Computed values

rhombohedral molybdenum gallium carbide (Mo$_{2}$GaC) (R3m, No. 160) / DFT (r2SCAN) / formation energy -0.12 eV per atom
monoclinic calcium copper fluoride (CaCuF$_{6}$) (C2/m, No. 12) / DFT (r2SCAN) (remark: elastically unstable) / single-crystal elastic constant C44 15.9 GPa / single-crystal elastic constant C55 32.4 GPa / single-crystal elastic constant C66 26.1 GPa / single-crystal elastic constant C15 4.7 GPa / single-crystal elastic constant C25 -5.9 GPa / single-crystal elastic constant C35 33.5 GPa
Sr3Al4O9 (P-1) / DFT (r2SCAN) / shear modulus G 38.0 GPa / modulus of elasticity 100 GPa / negative ratio of transverse to axial strain 0.32 / density 3.72 g/cm3 / inverse volume compressibility 89.8 GPa / universal anisotropy factor A$_{U}$ 0.95
orthorhombic cesium copper plutonium sulfide (CsCuPuS$_{3}$) (Cmcm, No. 63) / r²SCAN+rVV10 shifted to the HSE06 gap / refractive index along the a axis at 589 nm 3.34 / refractive index along the b axis at 589 nm 2.37 / n (E ∥ c, λ = 589 nm) 4.02
trigonal manganese tantalum oxide (MnTa$_{2}$O$_{6}$) (P$\bar{3}$1m, No. 162) / hybrid DFT (HSE06) / calculated bandgap 4.21 eV
Pd2RhTe6 (C2/m) / r²SCAN+rVV10 / resistivity–mean free path product along the worst axis 31.7 ×10⁻¹⁶ Ω m²
C11H13NO3S (P-1) / r²SCAN+rVV10 / distance between the nearest carbon and hydrogen atoms 1.08 Å / distance between the nearest carbon and oxygen atoms 1.22 Å / shortest C–C bond length 1.38 Å / distance between the nearest carbon and nitrogen atoms 1.41 Å / distance between the nearest oxygen and sulfur atoms 1.44 Å
tetragonal CaPdAu$_{5}$ intermetallic (I$\bar{4}$m2, No. 119) / DFT (r2SCAN) / mean atoms-in-molecules (AIM) charge on Ca 1.50 e / mean atoms-in-molecules (AIM) charge on Pd -0.01 e / mean atoms-in-molecules (AIM) charge on Au -0.30 e
Hf6TaIn5 (Cmmm) / DFT (r2SCAN) / absorptive part ε$_{2}$ of the interband dielectric function averaged from 800 to 2500 nm 41
monoclinic erbium ruthenium carbide (Er$_{10}$Ru$_{10}$C$_{19}$) (Cm, No. 8), 99Ru Mössbauer effect / DFT (r2SCAN) / mean isomer shift δ with respect to metallic ruthenium -0.34 mm/s
rhombohedral rubidium calcium neptunium oxide (RbCa$_{2}$NpO$_{6}$) (R3, No. 146) / DFT (r2SCAN) / Rb-site V$_{zz}$ 6.21 ×10²¹ V/m² / η$_{Q}$(Rb) 0.00 / Rb NQCC (absolute value) 20.0 MHz / Rb NQR frequency ν$_{NQR}$ (highest line) 10.0 MHz / Np-site V$_{zz}$ 7.71 ×10²¹ V/m² / η$_{Q}$(Np) 0.00
Li2ScCl5 (Cmcm) / r²SCAN+SOC / magnitude of the valence-band spin splitting 0.00 meV / spin-splitting coefficient α$_{VB}$ 0.00 eV Å / spin splitting of the conduction band 0.00 meV / spin-splitting strength α in the conduction band 0.00 eV Å
C16H14 (P21) / r²SCAN+rVV10 / 2p-projected electron count per C site in the occupied bands 3.1 / centre of gravity of the occupied C 2p states with respect to the top of the valence band -4.91 eV / 1s-projected electron count per H site in the occupied bands 0.7 / centre of gravity of the occupied H 1s states with respect to the top of the valence band -5.70 eV
cubic cesium rhodium hydride (Cs$_{3}$RhH$_{6}$) (Fm$\bar{3}$m, No. 225) / r²SCAN+SOC / VB split-off energy 0.19 eV / magnitude of the valence-band spin splitting 0.00 meV / spin-splitting coefficient α$_{VB}$ 0.00 eV Å / spin splitting of the conduction band 0.00 meV / spin-splitting strength α in the conduction band 0.00 eV Å
triclinic C$_{20}$H$_{24}$As$_{2}$Cl$_{2}$O$_{4}$S$_{4}$ (P$\bar{1}$, No. 2) / r²SCAN+rVV10 / effective mass of electrons 3.50 m_e
orthorhombic V$_{2}$IrPd intermetallic (Pmmn, No. 59) / DFT (r2SCAN) / average Bader volume of V 9.8 Å3 / average Bader volume of Ir 19.9 Å3 / average Bader volume of Pd 16.6 Å3
orthorhombic lithium cadmium tin sulfide (Li$_{2}$CdSnS$_{4}$) (Pmn2$_{1}$, No. 31) / DFT (r2SCAN) / a-axis electron effective mass 0.25 m_e / electron effective mass along c 0.34 m_e / electron mass parallel to the b-axis 0.36 m_e
tetragonal calcium zirconium rhodium arsenide (Ca$_{2}$ZrRh$_{4}$As$_{3}$) (P$\bar{4}$m2, No. 115) / DFT (r2SCAN) / average Bader volume of Ca 13.2 Å3 / average Bader volume of Zr 14.7 Å3 / average Bader volume of Rh 20.7 Å3 / average Bader volume of As 19.8 Å3
hexagonal praseodymium chromium germanide (PrCrGe$_{3}$) (P6$_{3}$/mmc, No. 194) / DFT (r2SCAN) / formation energy -0.44 eV per atom
tetragonal zinc tin antimonide (ZnSnSb$_{2}$) (P$\bar{4}$m2, No. 115) / r²SCAN+rVV10 / α$_{s}$ (opaque sample) 58 % / daylight transmission at 10 nm thickness 34 % / width of the hyperbolic frequency range 0.00 eV / absorptive part ε$_{2}$ of the interband dielectric function averaged from 800 to 2500 nm 6.2
monoclinic gold oxide (Au$_{3}$O$_{4}$) (P2$_{1}$/c, No. 14) / DFT (r2SCAN) / mean atoms-in-molecules (AIM) charge on Au 1.10 e / mean atoms-in-molecules (AIM) charge on O -0.83 e
SrLa2Y (R-3m) / DFT (r2SCAN) / 5d-projected electron count per La site in the occupied bands 2.5 / centroid of the occupied La 5d PDOS (E$_{F}$ = 0) -0.82 eV / 4f-projected electron count per La site in the occupied bands 0.1 / centroid of the occupied La 4f PDOS (E$_{F}$ = 0) -0.58 eV / 4d-projected electron count per Y site in the occupied bands 1.8 / centroid of the occupied Y 4d PDOS (E$_{F}$ = 0) -0.81 eV
tetragonal gadolinium silver silicide (GdAg$_{2}$Si$_{2}$) (I4/mmm, No. 139) / DFT (r2SCAN) / resistivity–mean free path product along the worst axis 23.8 ×10⁻¹⁶ Ω m²
rhombohedral ZnSn$_{2}$Bi intermetallic (R3m, No. 160) / r²SCAN+rVV10 / resistivity–mean free path product along the worst axis 15.5 ×10⁻¹⁶ Ω m²